compound & space group & functional & remark & volume [Å³/atom] \\
\hline
tetragonal BaCaTe2 & P4/mmm, tetragonal & PBEsol & - & 37.2 \\
cubic Pb3SnO & Pm-3m, cubic & r2SCAN & - & 25.7 \\
hexagonal NpI3 & P63/m, hexagonal & PBEsol & not the ground state & 35.8 \\
Cd2Zn2S3Te & R3m & Stillinger-Weber (force field) & - & 24.0 \\